Computed values

PBE0-D3(BJ)//ωB97X-D3(BJ) predicts that the gas-phase dissociative electron attachment e⁻ + (SiH3)2O → SiH3 + SiH3O⁻ (remark: not checked against measurements) has a thermodynamic threshold (T = 0 K) of 2.15 eV.
B2GP-PLYP-D3(BJ)//ωB97X-D3(BJ) predicts that the gas-phase dissociative electron attachment e⁻ + Ta(SiH3)Cl4 → TaCl4⁻ + SiH3 (remark: not checked against measurements; a ground state's spin is unsure) has a thermodynamic threshold (T = 0 K) of 0.30 eV.
B2GP-PLYP-D3(BJ)//ωB97X-D3(BJ) predicts that the gas-phase dissociative ionization e⁻ + W(CO)3(PH3) → W(CO)3⁺ + PH3 + 2 e⁻ (remark: not checked against measurements) has a thermodynamic threshold (T = 0 K) of 9.94 eV.
B2GP-PLYP-D3(BJ)//ωB97X-D3(BJ) gives the gas-phase ion-pair formation e⁻ + SnMe(NMe2) → SnMe⁺ + NMe2⁻ + e⁻ (remark: not checked against measurements) a thermodynamic threshold (T = 0 K) of 9.05 eV.
PBE0-D3(BJ)//ωB97X-D3(BJ) gives the gas-phase dissociative ionization e⁻ + ZrCl4(AsH3) → ZrCl3(AsH3) + Cl⁺ + 2 e⁻ (remark: not checked against measurements) a thermodynamic threshold (T = 0 K) of 17.66 eV.
r2SCAN-D4//ωB97X-D3(BJ) gives the dissociative (e,2e) reaction of gas-phase IrO(OH) leading to neutral Ir(OH) and the O⁺ ion (remark: not checked against measurements; includes a large, rough spin-orbit shift) a thermodynamic threshold (T = 0 K) of 19.78 eV.
CCSD(T)//ωB97X-D3(BJ) predicts that the gas-phase dissociative ionization e⁻ + SiEt2Cl2 → SiEtCl2 + C2H5⁺ + 2 e⁻ (remark: not checked against measurements) has a thermodynamic threshold (T = 0 K) of 11.94 eV.
CCSD(T)//ωB97X-D3(BJ) predicts that the gas-phase dissociative ionization e⁻ + GaCl2(SMe) → GaCl(SMe)⁺ + Cl + 2 e⁻ (remark: not checked against measurements) has a thermodynamic threshold (T = 0 K) of 11.64 eV.
CCSD(T)//ωB97X-D3(BJ) predicts that electron-impact cracking of IrF₃(NH₂) gas to IrF₂(NH₂)⁺ + F + 2e⁻ (remark: not checked against measurements) has a thermodynamic threshold (T = 0 K) of 12.50 eV.
B2GP-PLYP-D3(BJ)//ωB97X-D3(BJ) predicts that the formation of the NbCl₃⁺/Cl⁻ ion pair in electron collisions with free NbCl₄ molecules (remark: not checked against measurements) has a thermodynamic threshold (T = 0 K) of 8.58 eV.
r2SCAN-D4//ωB97X-D3(BJ) gives the gas-phase dissociative electron attachment e⁻ + Hf(NMe2)2(OH) → Hf(NMe2)2 + OH⁻ (remark: not checked against measurements) a thermodynamic threshold (T = 0 K) of 4.11 eV.
r2SCAN-D4//ωB97X-D3(BJ) gives the gas-phase dissociative electron attachment e⁻ + Ga(MeCp)Me2 → GaMe2 + MeCp⁻ (remark: not checked against measurements) a thermodynamic threshold (T = 0 K) of 1.25 eV.
PBE0-D3(BJ)//ωB97X-D3(BJ) gives electron-impact cracking of SiF₃(OH) gas to SiF₂(OH)⁺ + F + 2e⁻ (remark: not checked against measurements) a thermodynamic threshold (T = 0 K) of 15.10 eV.
B2GP-PLYP-D3(BJ)//ωB97X-D3(BJ) gives electron-impact cracking of PF₄ gas to PF₃⁺ + F + 2e⁻ (remark: not checked against measurements) a thermodynamic threshold (T = 0 K) of 13.61 eV.
B2GP-PLYP-D3(BJ)//ωB97X-D3(BJ) predicts that the gas-phase dissociative electron attachment e⁻ + c-C4H6F2 → C4H5F2⁻ (SMILES FC1(F)[CH]CC1) + H (parent molecule: 1,1-difluorocyclobutane) (remark: not checked against measurements) has a thermodynamic threshold (T = 0 K) of 3.19 eV.
PBE0-D3(BJ)//ωB97X-D3(BJ) gives the gas-phase dissociative ionization e⁻ + ZrCl3(NCO) → ZrCl2(NCO) + Cl⁺ + 2 e⁻ (remark: not checked against measurements) a thermodynamic threshold (T = 0 K) of 17.89 eV.
B2GP-PLYP-D3(BJ)//ωB97X-D3(BJ) gives the gas-phase dissociative electron attachment e⁻ + As(OMe)3 → As(OMe)2 + OCH3⁻ (remark: not checked against measurements) a thermodynamic threshold (T = 0 K) of 1.81 eV.
CCSD(T)//ωB97X-D3(BJ) gives the gas-phase dissociative electron attachment e⁻ + Si(NH2)(NMe2) → Si(NH2)⁻ + NMe2 (remark: not checked against measurements; a ground state's spin is unsure) a thermodynamic threshold (T = 0 K) of 3.76 eV.
ωB97M-V//ωB97X-D3(BJ) gives the gas-phase dissociative electron attachment e⁻ + BHFCl → BFCl⁻ + H (remark: not checked against measurements) a thermodynamic threshold (T = 0 K) of 3.11 eV.
PBE0-D3(BJ)//ωB97X-D3(BJ) predicts that the formation of the WCl⁺/H⁻ ion pair in electron collisions with free WHCl molecules (remark: not checked against measurements) has a thermodynamic threshold (T = 0 K) of 10.28 eV.
B2GP-PLYP-D3(BJ)//ωB97X-D3(BJ) predicts that the gas-phase dissociative ionization e⁻ + SiMeI3 → SiI3⁺ + CH3 + 2 e⁻ (remark: not checked against measurements) has a thermodynamic threshold (T = 0 K) of 10.70 eV.
B2GP-PLYP-D3(BJ)//ωB97X-D3(BJ) gives e + HN₃ → NH + N₂+ + 2e (dissociative ionization, gas phase) (parent molecule: hydrazoic acid) (remark: this method's mean absolute error is over its lab check's limit) a thermodynamic threshold (T = 0 K) of 16.25 eV.
ωB97M-V//ωB97X-D3(BJ) predicts that the dissociative attachment process e + HfF₃(OH) → F + HfF₂(OH)⁻ in the gas phase (remark: not checked against measurements) has a thermodynamic threshold (T = 0 K) of 6.01 eV.
PBE0-D3(BJ)//ωB97X-D3(BJ) gives the gas-phase ion-pair formation e⁻ + SiMe3(OEt) → SiMe3⁺ + OEt⁻ + e⁻ (remark: not checked against measurements) a thermodynamic threshold (T = 0 K) of 9.49 eV.
PBE0-D3(BJ)//ωB97X-D3(BJ) gives the gas-phase dissociative electron attachment e⁻ + GaCl2(NEt2) → GaCl2⁻ + NEt2 (remark: not checked against measurements) a thermodynamic threshold (T = 0 K) of 0.00 eV.
ωB97M-V//ωB97X-D3(BJ) predicts that the gas-phase dissociative electron attachment e⁻ + SiMe → Si + CH3⁻ (remark: not checked against measurements) has a thermodynamic threshold (T = 0 K) of 2.98 eV.
r2SCAN-D4//ωB97X-D3(BJ) predicts that the dissociative attachment process e + SnClBr₂ → Br + SnClBr⁻ in the gas phase (remark: not checked against measurements) has a thermodynamic threshold (T = 0 K) of -0.12 eV.
r2SCAN-D4//ωB97X-D3(BJ) gives the dissociative (e,2e) reaction of gas-phase MoF₄ leading to neutral MoF₃ and the F⁺ ion (remark: not checked against measurements) a thermodynamic threshold (T = 0 K) of 22.23 eV.
r2SCAN-D4//ωB97X-D3(BJ) predicts that the gas-phase ion-pair formation e⁻ + NS → N⁺ + S⁻ + e⁻ (remark: not checked against measurements) has a thermodynamic threshold (T = 0 K) of 17.49 eV.
r2SCAN-D4//ωB97X-D3(BJ) gives the gas-phase dissociative electron attachment e⁻ + tfac → CH3C(O)CHCO⁻ + CF3 (parent molecule: the neutral radical of the trifluoroacetylacetonato ligand) (remark: not checked against measurements) a thermodynamic threshold (T = 0 K) of 0.22 eV.
CCSD(T)//ωB97X-D3(BJ) gives the gas-phase dissociative electron attachment e⁻ + 4-ClC6H4NH2 → C6H4Cl⁻ (SMILES Clc1cc[c]cc1) + NH2 (parent molecule: 4-chloroaniline) (remark: not checked against measurements) a thermodynamic threshold (T = 0 K) of 2.97 eV.
CCSD(T)//ωB97X-D3(BJ) predicts that the gas-phase ion-pair formation e⁻ + AgBr → Ag⁺ + Br⁻ + e⁻ (remark: not checked against measurements) has a thermodynamic threshold (T = 0 K) of 7.05 eV.